DFT results

orthorhombic barium disulfide (space group Cmce), temperature: 600, bands: hse06, doping: 21
functional: Boltzmann transport at a constant relaxation time (r2SCAN's bands fitted to HSE06's, with spin-orbit coupling)
Seebeck coefficient at 600 K and a hole concentration of 10²¹ cm⁻³ in the constant relaxation time approximation: 185 μV/K
hole conductivity effective mass at p = 10²¹ cm⁻³ and 600 K: 1.54 m₀
Nv*K* (p = 10²¹ cm⁻³, T = 600 K): 4.5
power factor S²σ at optimal hole doping at 600 K for a relaxation time of 10 fs: 62.5 μW/(cm K²)
best-axis power factor S²σ at optimal hole doping at 600 K for a relaxation time of 10 fs: 80.0 μW/(cm K²)
peak σS² along the most favourable axis relative to σS² along the least favourable axis at equal p-type doping (600 K): 1.8

cubic ruthenium ditelluride (space group Pa-3), temperature: 600, doping: 21
functional: a constant relaxation time in r2SCAN with spin-orbit coupling
Seebeck coefficient at 600 K and a hole concentration of 10²¹ cm⁻³ in the constant relaxation time approximation: 251 μV/K

cubic K3SbSe3 (space group P213), temperature: 600, bands: hse06, doping: 21
functional: Boltzmann transport at a constant relaxation time (r2SCAN's bands fitted to HSE06's, with spin-orbit coupling)
Seebeck coefficient at 600 K and a hole concentration of 10²¹ cm⁻³ in the constant relaxation time approximation: 172 μV/K
hole conductivity effective mass at p = 10²¹ cm⁻³ and 600 K: 13.23 m₀
Nv*K* (p = 10²¹ cm⁻³, T = 600 K): 0.2
power factor S²σ at optimal hole doping at 600 K for a relaxation time of 10 fs: 6.5 μW/(cm K²)
best-axis power factor S²σ at optimal hole doping at 600 K for a relaxation time of 10 fs: 6.5 μW/(cm K²)
peak σS² along the most favourable axis relative to σS² along the least favourable axis at equal p-type doping (600 K): 1.0

tetragonal LuCu4Sc3O4Se4 (space group P4mm), temperature: 600, bands: hse06, doping: 21
functional: Boltzmann transport at a constant relaxation time (r2SCAN's bands fitted to HSE06's, with spin-orbit coupling)
Seebeck coefficient at 600 K and a hole concentration of 10²¹ cm⁻³ in the constant relaxation time approximation: 135 μV/K
hole conductivity effective mass at p = 10²¹ cm⁻³ and 600 K: 0.89 m₀
Nv*K* (p = 10²¹ cm⁻³, T = 600 K): 5.1
power factor S²σ at optimal hole doping at 600 K for a relaxation time of 10 fs: 58.7 μW/(cm K²)
best-axis power factor S²σ at optimal hole doping at 600 K for a relaxation time of 10 fs: 88.1 μW/(cm K²)
peak σS² along the most favourable axis relative to σS² along the least favourable axis at equal p-type doping (600 K): 44.9

orthorhombic Ca2NiO4 (space group Pbam), temperature: 600, bands: hse06, doping: 21
functional: Boltzmann transport at a constant relaxation time (r2SCAN's bands fitted to HSE06's, with spin-orbit coupling)
Seebeck coefficient at 600 K and a hole concentration of 10²¹ cm⁻³ in the constant relaxation time approximation: 182 μV/K
hole conductivity effective mass at p = 10²¹ cm⁻³ and 600 K: 3.76 m₀
Nv*K* (p = 10²¹ cm⁻³, T = 600 K): 1.1
power factor S²σ at optimal hole doping at 600 K for a relaxation time of 10 fs: 24.9 μW/(cm K²)
best-axis power factor S²σ at optimal hole doping at 600 K for a relaxation time of 10 fs: 47.2 μW/(cm K²)
peak σS² along the most favourable axis relative to σS² along the least favourable axis at equal p-type doping (600 K): 4.8

rhombohedral gold(III) oxide chloride (space group R-3), temperature: 600, bands: hse06, doping: 21
functional: Boltzmann transport at a constant relaxation time (r2SCAN's bands fitted to HSE06's, with spin-orbit coupling)
Seebeck coefficient at 600 K and a hole concentration of 10²¹ cm⁻³ in the constant relaxation time approximation: 269 μV/K
hole conductivity effective mass at p = 10²¹ cm⁻³ and 600 K: 30.55 m₀
Nv*K* (p = 10²¹ cm⁻³, T = 600 K): 0.1
power factor S²σ at optimal hole doping at 600 K for a relaxation time of 10 fs: 6.7 μW/(cm K²)
best-axis power factor S²σ at optimal hole doping at 600 K for a relaxation time of 10 fs: 9.3 μW/(cm K²)
peak σS² along the most favourable axis relative to σS² along the least favourable axis at equal p-type doping (600 K): 1.7

pyrite-type MgTe2 (space group Pa-3), temperature: 600, bands: hse06, doping: 21
functional: Boltzmann transport at a constant relaxation time (r2SCAN's bands fitted to HSE06's, with spin-orbit coupling)
Seebeck coefficient at 600 K and a hole concentration of 10²¹ cm⁻³ in the constant relaxation time approximation: 93 μV/K
hole conductivity effective mass at p = 10²¹ cm⁻³ and 600 K: 0.76 m₀
Nv*K* (p = 10²¹ cm⁻³, T = 600 K): 3.2
power factor S²σ at optimal hole doping at 600 K for a relaxation time of 10 fs: 42.1 μW/(cm K²)
best-axis power factor S²σ at optimal hole doping at 600 K for a relaxation time of 10 fs: 42.1 μW/(cm K²)
peak σS² along the most favourable axis relative to σS² along the least favourable axis at equal p-type doping (600 K): 1.0

trigonal CuScSe2 (space group P3m1), temperature: 600, bands: hse06, doping: 21
functional: Boltzmann transport at a constant relaxation time (r2SCAN's bands fitted to HSE06's, with spin-orbit coupling)
Seebeck coefficient at 600 K and a hole concentration of 10²¹ cm⁻³ in the constant relaxation time approximation: 74 μV/K
hole conductivity effective mass at p = 10²¹ cm⁻³ and 600 K: 0.70 m₀
Nv*K* (p = 10²¹ cm⁻³, T = 600 K): 2.5
power factor S²σ at optimal hole doping at 600 K for a relaxation time of 10 fs: 21.1 μW/(cm K²)
best-axis power factor S²σ at optimal hole doping at 600 K for a relaxation time of 10 fs: 26.8 μW/(cm K²)
peak σS² along the most favourable axis relative to σS² along the least favourable axis at equal p-type doping (600 K): 1.5

orthorhombic RhGeTe (space group Pbca), temperature: 600, bands: hse06, doping: 21
functional: Boltzmann transport at a constant relaxation time (r2SCAN's bands fitted to HSE06's, with spin-orbit coupling)
Seebeck coefficient at 600 K and a hole concentration of 10²¹ cm⁻³ in the constant relaxation time approximation: 89 μV/K
hole conductivity effective mass at p = 10²¹ cm⁻³ and 600 K: 0.75 m₀
Nv*K* (p = 10²¹ cm⁻³, T = 600 K): 3.1
power factor S²σ at optimal hole doping at 600 K for a relaxation time of 10 fs: 43.4 μW/(cm K²)
best-axis power factor S²σ at optimal hole doping at 600 K for a relaxation time of 10 fs: 58.3 μW/(cm K²)
peak σS² along the most favourable axis relative to σS² along the least favourable axis at equal p-type doping (600 K): 1.7

delafossite CuCoO2 (space group R-3m), temperature: 600, bands: hse06, doping: 21
functional: Boltzmann transport at a constant relaxation time (r2SCAN's bands fitted to HSE06's, with spin-orbit coupling)
Seebeck coefficient at 600 K and a hole concentration of 10²¹ cm⁻³ in the constant relaxation time approximation: 295 μV/K
hole conductivity effective mass at p = 10²¹ cm⁻³ and 600 K: 2.81 m₀
Nv*K* (p = 10²¹ cm⁻³, T = 600 K): 7.3
power factor S²σ at optimal hole doping at 600 K for a relaxation time of 10 fs: 87.3 μW/(cm K²)
best-axis power factor S²σ at optimal hole doping at 600 K for a relaxation time of 10 fs: 128.0 μW/(cm K²)
peak σS² along the most favourable axis relative to σS² along the least favourable axis at equal p-type doping (600 K): 20.1

orthorhombic palladium(IV) oxide (space group Pnnm), temperature: 600, bands: hse06, doping: 21
functional: Boltzmann transport at a constant relaxation time (r2SCAN's bands fitted to HSE06's, with spin-orbit coupling)
Seebeck coefficient at 600 K and a hole concentration of 10²¹ cm⁻³ in the constant relaxation time approximation: 225 μV/K
hole conductivity effective mass at p = 10²¹ cm⁻³ and 600 K: 2.50 m₀
Nv*K* (p = 10²¹ cm⁻³, T = 600 K): 3.7
power factor S²σ at optimal hole doping at 600 K for a relaxation time of 10 fs: 57.1 μW/(cm K²)
best-axis power factor S²σ at optimal hole doping at 600 K for a relaxation time of 10 fs: 88.7 μW/(cm K²)
peak σS² along the most favourable axis relative to σS² along the least favourable axis at equal p-type doping (600 K): 2.2

K2ZrSb2Se6 (space group C2/m), temperature: 600, bands: hse06, doping: 21
functional: Boltzmann transport at a constant relaxation time (r2SCAN's bands fitted to HSE06's, with spin-orbit coupling)
Seebeck coefficient at 600 K and a hole concentration of 10²¹ cm⁻³ in the constant relaxation time approximation: 83 μV/K
hole conductivity effective mass at p = 10²¹ cm⁻³ and 600 K: 0.48 m₀
Nv*K* (p = 10²¹ cm⁻³, T = 600 K): 5.3
power factor S²σ at optimal hole doping at 600 K for a relaxation time of 10 fs: 56.9 μW/(cm K²)
best-axis power factor S²σ at optimal hole doping at 600 K for a relaxation time of 10 fs: 88.1 μW/(cm K²)
peak σS² along the most favourable axis relative to σS² along the least favourable axis at equal p-type doping (600 K): 127.0

monoclinic arsenic monosulfide (space group C2/c), temperature: 600, bands: hse06, doping: 21
functional: Boltzmann transport at a constant relaxation time (r2SCAN's bands fitted to HSE06's, with spin-orbit coupling)
Seebeck coefficient at 600 K and a hole concentration of 10²¹ cm⁻³ in the constant relaxation time approximation: 106 μV/K
hole conductivity effective mass at p = 10²¹ cm⁻³ and 600 K: 1.71 m₀
Nv*K* (p = 10²¹ cm⁻³, T = 600 K): 1.2
power factor S²σ at optimal hole doping at 600 K for a relaxation time of 10 fs: 19.7 μW/(cm K²)
best-axis power factor S²σ at optimal hole doping at 600 K for a relaxation time of 10 fs: 47.1 μW/(cm K²)
peak σS² along the most favourable axis relative to σS² along the least favourable axis at equal p-type doping (600 K): 7.3

cubic tetraarsenic trisulfide (space group P213), temperature: 600, bands: hse06, doping: 21
functional: Boltzmann transport at a constant relaxation time (r2SCAN's bands fitted to HSE06's, with spin-orbit coupling)
Seebeck coefficient at 600 K and a hole concentration of 10²¹ cm⁻³ in the constant relaxation time approximation: 179 μV/K
hole conductivity effective mass at p = 10²¹ cm⁻³ and 600 K: 13.36 m₀
Nv*K* (p = 10²¹ cm⁻³, T = 600 K): 0.2
power factor S²σ at optimal hole doping at 600 K for a relaxation time of 10 fs: 6.8 μW/(cm K²)
best-axis power factor S²σ at optimal hole doping at 600 K for a relaxation time of 10 fs: 6.8 μW/(cm K²)
peak σS² along the most favourable axis relative to σS² along the least favourable axis at equal p-type doping (600 K): 1.0

rhombohedral Co2Ge3Te3 (space group R-3), temperature: 600, bands: hse06, doping: 21
functional: Boltzmann transport at a constant relaxation time (r2SCAN's bands fitted to HSE06's, with spin-orbit coupling)
Seebeck coefficient at 600 K and a hole concentration of 10²¹ cm⁻³ in the constant relaxation time approximation: 94 μV/K
hole conductivity effective mass at p = 10²¹ cm⁻³ and 600 K: 0.63 m₀
Nv*K* (p = 10²¹ cm⁻³, T = 600 K): 4.3
power factor S²σ at optimal hole doping at 600 K for a relaxation time of 10 fs: 42.0 μW/(cm K²)
best-axis power factor S²σ at optimal hole doping at 600 K for a relaxation time of 10 fs: 49.9 μW/(cm K²)
peak σS² along the most favourable axis relative to σS² along the least favourable axis at equal p-type doping (600 K): 1.9

full-Heusler Fe2TiGe, temperature: 600, bands: hse06, doping: 21
functional: Boltzmann transport at a constant relaxation time (r2SCAN's bands fitted to HSE06's, with spin-orbit coupling)
Seebeck coefficient at 600 K and a hole concentration of 10²¹ cm⁻³ in the constant relaxation time approximation: 76 μV/K
hole conductivity effective mass at p = 10²¹ cm⁻³ and 600 K: 0.68 m₀
Nv*K* (p = 10²¹ cm⁻³, T = 600 K): 2.7
power factor S²σ at optimal hole doping at 600 K for a relaxation time of 10 fs: 25.6 μW/(cm K²)
best-axis power factor S²σ at optimal hole doping at 600 K for a relaxation time of 10 fs: 25.6 μW/(cm K²)
peak σS² along the most favourable axis relative to σS² along the least favourable axis at equal p-type doping (600 K): 1.0

cubic CoPTe (space group P213), temperature: 600, bands: hse06, doping: 21
functional: Boltzmann transport at a constant relaxation time (r2SCAN's bands fitted to HSE06's, with spin-orbit coupling)
Seebeck coefficient at 600 K and a hole concentration of 10²¹ cm⁻³ in the constant relaxation time approximation: 112 μV/K
hole conductivity effective mass at p = 10²¹ cm⁻³ and 600 K: 0.43 m₀
Nv*K* (p = 10²¹ cm⁻³, T = 600 K): 10.4
power factor S²σ at optimal hole doping at 600 K for a relaxation time of 10 fs: 83.4 μW/(cm K²)
best-axis power factor S²σ at optimal hole doping at 600 K for a relaxation time of 10 fs: 83.4 μW/(cm K²)
peak σS² along the most favourable axis relative to σS² along the least favourable axis at equal p-type doping (600 K): 1.0

orpiment (diarsenic trisulfide) (space group P21/c), temperature: 600, bands: hse06, doping: 21
functional: Boltzmann transport at a constant relaxation time (r2SCAN's bands fitted to HSE06's, with spin-orbit coupling)
Seebeck coefficient at 600 K and a hole concentration of 10²¹ cm⁻³ in the constant relaxation time approximation: 105 μV/K
hole conductivity effective mass at p = 10²¹ cm⁻³ and 600 K: 1.78 m₀
Nv*K* (p = 10²¹ cm⁻³, T = 600 K): 1.1
power factor S²σ at optimal hole doping at 600 K for a relaxation time of 10 fs: 20.2 μW/(cm K²)
best-axis power factor S²σ at optimal hole doping at 600 K for a relaxation time of 10 fs: 36.7 μW/(cm K²)
peak σS² along the most favourable axis relative to σS² along the least favourable axis at equal p-type doping (600 K): 3.1

beta-PtO2 (space group Pnnm), temperature: 600, bands: hse06, doping: 21
functional: Boltzmann transport at a constant relaxation time (r2SCAN's bands fitted to HSE06's, with spin-orbit coupling)
Seebeck coefficient at 600 K and a hole concentration of 10²¹ cm⁻³ in the constant relaxation time approximation: 230 μV/K
hole conductivity effective mass at p = 10²¹ cm⁻³ and 600 K: 2.82 m₀
Nv*K* (p = 10²¹ cm⁻³, T = 600 K): 3.2
power factor S²σ at optimal hole doping at 600 K for a relaxation time of 10 fs: 52.6 μW/(cm K²)
best-axis power factor S²σ at optimal hole doping at 600 K for a relaxation time of 10 fs: 72.9 μW/(cm K²)
peak σS² along the most favourable axis relative to σS² along the least favourable axis at equal p-type doping (600 K): 1.7

O3-NaRhO2 (space group R-3m), temperature: 600, bands: hse06, doping: 21
functional: Boltzmann transport at a constant relaxation time (r2SCAN's bands fitted to HSE06's, with spin-orbit coupling)
Seebeck coefficient at 600 K and a hole concentration of 10²¹ cm⁻³ in the constant relaxation time approximation: 255 μV/K
hole conductivity effective mass at p = 10²¹ cm⁻³ and 600 K: 5.10 m₀
Nv*K* (p = 10²¹ cm⁻³, T = 600 K): 1.8
power factor S²σ at optimal hole doping at 600 K for a relaxation time of 10 fs: 36.0 μW/(cm K²)
best-axis power factor S²σ at optimal hole doping at 600 K for a relaxation time of 10 fs: 49.4 μW/(cm K²)
peak σS² along the most favourable axis relative to σS² along the least favourable axis at equal p-type doping (600 K): 5.1

cubic Cs3RbAuCl3 (space group Pm-3m), temperature: 600, bands: hse06, doping: 21
functional: Boltzmann transport at a constant relaxation time (r2SCAN's bands fitted to HSE06's, without spin-orbit coupling)
Seebeck coefficient at 600 K and a hole concentration of 10²¹ cm⁻³ in the constant relaxation time approximation: 46 μV/K
hole conductivity effective mass at p = 10²¹ cm⁻³ and 600 K: 1.03 m₀
Nv*K* (p = 10²¹ cm⁻³, T = 600 K): 0.6
power factor S²σ at optimal hole doping at 600 K for a relaxation time of 10 fs: 7.6 μW/(cm K²)
best-axis power factor S²σ at optimal hole doping at 600 K for a relaxation time of 10 fs: 7.6 μW/(cm K²)
peak σS² along the most favourable axis relative to σS² along the least favourable axis at equal p-type doping (600 K): 1.0